[r2SCAN+U and HSE06] Sr3CrSbO7 [I4mm]: electronic dielectric constant = 3.83, ionic dielectric constant = 12.0, refractive index (RI) = 1.96, n_max − n_min = 0.000, reflectance R (hν < E_g) = 0.105, electronic part of the polarisability (α_el) = 18.7 Å³ per formula unit